{"compound": "La3S8Y5", "space_group": "R-3m, no. 166", "method": "HSE06", "theoretical band gap [eV]": 0.00}
{"compound": "HfRh4SnZn2", "space_group": "P4/mmm, no. 123", "method": "r2SCAN", "field gradient Vzz (Sn) [×10²¹ V/m²]": -2.22, "field gradient's asymmetry (Sn)": 0.00}
{"compound": "Al2Ca4MgO14Si3", "space_group": "P1, no. 1", "method": "r2SCAN", "elastic constant (C45) [GPa]": 0.6, "elastic constant (C46) [GPa]": -0.2, "elastic constant (C56) [GPa]": 0.6}
{"compound": "Ra3SeTe2", "space_group": "P-3m1, no. 164", "method": "r2SCAN+rVV10 shifted to the HSE06 gap", "onset of direct absorption at 1 per μm [eV]": 2.83, "theoretical onset above band gap [eV]": 0.24, "onset of direct absorption at 10 per μm [eV]": 3.14, "direct absorption at 589 nm [per μm]": 0.00, "efficiency of an ideal solar cell 0.5 μm thick by direct absorption [%]": 6.0}
{"compound": "As2Fe2K2O9", "space_group": "Pnma, no. 62", "method": "r2SCAN+U", "electron density of states mass [m_e]": 4.7, "effective density of conduction states at 300 K [per cm³]": 2.5e+20, "distance to the next conduction band of its spin [eV]": 0.07, "hole mass [m_e]": 2.7, "hole density of states mass [m_e]": 3.4, "effective density of valence states at 300 K [per cm³]": 1.6e+20}
{"compound": "LiCdMoF6", "space_group": "P-31c", "method": "r2SCAN+U shifted to the HSE06 gap", "refractive index at long wavelengths": 1.58, "electronic permittivity": 2.49, "refractive index at 589 nm": 1.59, "birefringence at long wavelengths": 0.018, "birefringence at 589 nm": 0.019, "Abbe number": 54}
{"compound": "AuY2", "space_group": "Pnma, no. 62", "method": "r2SCAN", "shear modulus [GPa]": 24.4, "Young's modulus [GPa]": 65.4, "Poisson ratio": 0.34, "density [g/cm³]": 7.85, "hydrostatic bulk modulus [GPa]": 66.1, "universal anisotropy index": 0.99}
{"compound": "AuBaFSe", "space_group": "Cmme, no. 67", "method": "r2SCAN", "electrons per atom (filled shells, Ba 5p)": 6.0, "band centre from the valence band top (filled shells, Ba 5p) [eV]": -12.77, "electrons per atom (filled shells, Au 5d)": 9.6, "band centre from the valence band top (filled shells, Au 5d) [eV]": -3.45, "electrons per atom (filled shells, Se 4p)": 4.9, "band centre from the valence band top (filled shells, Se 4p) [eV]": -2.62}
{"compound": "CaCo2(P2O7)2", "space_group": "P1", "method": "r2SCAN+U", "theoretical band gap [eV]": 1.23}
{"compound": "C24H30N4O6P2", "space_group": "P-1, no. 2", "method": "HSE06", "theoretical band gap [eV]": 3.96}
{"compound": "CuSi3Sr", "space_group": "I4mm, no. 107", "method": "r2SCAN", "formation energy [eV/atom]": -0.28}
{"compound": "Tl2InGaSe4", "space_group": "I-4", "method": "r2SCAN shifted to the HSE06 gap+SOC", "refractive index at 589 nm (across c)": 3.48, "refractive index at 589 nm (along c)": 2.88}
{"compound": "As5La6Te", "space_group": "C2/m, no. 12", "method": "r2SCAN+rVV10", "band centre from the Fermi level (filled shells, As 4p) [eV]": -2.26, "electrons per atom (filled shells, Te 5s)": 1.6, "band centre from the Fermi level (filled shells, Te 5s) [eV]": -11.79, "electrons per atom (filled shells, Te 5p)": 4.4, "band centre from the Fermi level (filled shells, Te 5p) [eV]": -3.55}
{"compound": "Mo6Fe3PtN2", "space_group": "P21", "method": "r2SCAN", "nearest neighbours (Mo–N) [Å]": 2.08, "nearest neighbours (Fe–Fe) [Å]": 2.41, "nearest neighbours (Fe–Pt) [Å]": 2.54}
{"compound": "BaMn2O4", "space_group": "P21/m, no. 11", "method": "r2SCAN+U shifted to the HSE06 gap", "onset of direct absorption at 1 per μm [eV]": 3.78, "theoretical onset above band gap [eV]": 0.73, "onset of direct absorption at 10 per μm [eV]": 4.87, "direct absorption at 589 nm [per μm]": 0.00, "efficiency of an ideal solar cell 0.5 μm thick by direct absorption [%]": 1.2}
{"compound": "Fe4MgZr", "space_group": "F-43m, no. 216", "method": "r2SCAN", "states at the Fermi level [per eV per atom]": 1.10}
{"compound": "BaAu2Ga3", "space_group": "P6/mmm", "method": "r2SCAN", "field gradient Vzz (Ba) [×10²¹ V/m²]": 9.41, "field gradient's asymmetry (Ba)": 0.00, "quadrupole coupling size (Ba) [MHz]": 53.7, "highest NQR line (Ba) [MHz]": 26.8, "field gradient Vzz (Ga) [×10²¹ V/m²]": -3.54, "field gradient's asymmetry (Ga)": 0.36}
{"compound": "Ca2GeIr3", "space_group": "R-3m, no. 166", "method": "r2SCAN", "plasma frequency [eV]": 3.77, "rms Fermi velocity [×10⁵ m/s]": 4.06, "resistivity times mean free path [×10⁻¹⁶ Ω m²]": 15.2, "lowest plasma frequency [eV]": 3.60, "highest plasma frequency [eV]": 4.08, "resistivity times mean free path along best axis [×10⁻¹⁶ Ω m²]": 14.6}
{"compound": "RbYZnS3", "space_group": "Cmcm", "method": "r2SCAN+rVV10", "electron effective mass [m_e]": 0.69}
{"compound": "Li3S3SeTa", "space_group": "R3m, no. 160", "method": "r2SCAN+rVV10", "mean Bader basin volume (Li) [Å³]": 3.9, "mean Bader basin volume (Ta) [Å³]": 15.0, "mean Bader basin volume (Se) [Å³]": 48.9, "mean Bader basin volume (S) [Å³]": 42.0}
{"compound": "AuIrZr6", "space_group": "I4/mmm, no. 139", "method": "r2SCAN", "reflectance (450 nm) [%]": 54, "reflectance (550 nm) [%]": 63, "reflectance (633 nm) [%]": 64, "reflectance (650 nm) [%]": 64}
{"compound": "CsTlCO3", "space_group": "C2/m", "method": "r2SCAN shifted to the HSE06 gap", "refractive index at long wavelengths": 1.76, "electronic permittivity": 3.11, "refractive index at 589 nm": 1.80, "birefringence at long wavelengths": 0.115, "birefringence at 589 nm": 0.128, "Abbe number": 25}
{"compound": "Ag2CdGeO4", "space_group": "I-4, no. 82", "method": "r2SCAN", "elastic constant (C11) [GPa]": 150, "elastic constant (C12) [GPa]": 105, "elastic constant (C13) [GPa]": 60.9, "elastic constant (C33) [GPa]": 91.0, "elastic constant (C44) [GPa]": 12.0, "elastic constant (C66) [GPa]": 2.1}
{"compound": "Ag3Br8Re", "space_group": "C222, no. 21", "method": "r2SCAN+rVV10", "sizes of spin moments (with spin-orbit coupling, Re) [μB]": 1.74}
{"compound": "BrH2IRb4", "space_group": "P2/m, no. 10", "method": "r2SCAN+rVV10", "electron density of states mass [m_e]": 0.49, "effective density of conduction states at 300 K [per cm³]": 8.6e+18, "distance to the next conduction band [eV]": 0.19, "hole mass [m_e]": 12, "hole density of states mass [m_e]": 8.9, "effective density of valence states at 300 K [per cm³]": 6.6e+20}
{"compound": "MgMnSbO6", "space_group": "P-31c", "method": "r2SCAN+U", "mean Bader basin volume (Mg) [Å³]": 4.9, "mean Bader basin volume (Mn) [Å³]": 6.5, "mean Bader basin volume (Sb) [Å³]": 8.9, "mean Bader basin volume (O) [Å³]": 12.7}
{"compound": "Au2La2Zn15", "space_group": "R-3m, no. 166", "method": "r2SCAN", "electrons per atom (filled shells, Zn 3d)": 10, "band centre from the Fermi level (filled shells, Zn 3d) [eV]": -7.58}
{"compound": "K3Np3PbS8", "space_group": "R-3m, no. 166", "method": "r2SCAN+rVV10", "states at the Fermi level [per eV per atom]": 0.29}
{"compound": "Rb2MnTiS4", "space_group": "Fddd", "method": "r2SCAN+rVV10", "energy above hull [meV/atom]": 30, "cohesive energy [eV/atom]": 4.26, "density [g/cm³]": 2.95}
{"compound": "Ag3Hg2In3Te8", "space_group": "P-4, no. 81", "method": "r2SCAN+rVV10", "electron mass (in the ab plane) [m_e]": 0.048, "electron mass (along c) [m_e]": 0.044}
{"compound": "AlFe", "space_group": "P21/m, no. 11", "method": "r2SCAN", "mean Bader basin volume (Fe) [Å³]": 16.9, "mean Bader basin volume (Al) [Å³]": 8.5}
{"compound": "Ca2Pt2Zn", "space_group": "C2/c, no. 15", "method": "r2SCAN", "mean Bader charge (Ca) [e]": 1.38, "mean Bader charge (Pt) [e]": -1.41, "mean Bader charge (Zn) [e]": 0.05}